Calculations on Y3Ru2In [P4/mmm, #123] (ε_biax = +1% in the (110) plane) with WC yield an average DOS within approximately ±0.2 eV of the Fermi level of 0.552 states/eV per atom.
Calculations on Zr3Mg2 [R-3m] (on the lattice of Ti3Mg2) with PBEsol+SOC yield an average DOS within approximately ±0.2 eV of the Fermi level of 1.116 states/eV per atom.